Simulation summary

At the r²SCAN level, an Y2Ti2Co15(12-32) slab [R-3m] shows a surface energy of 2.22 J/m2.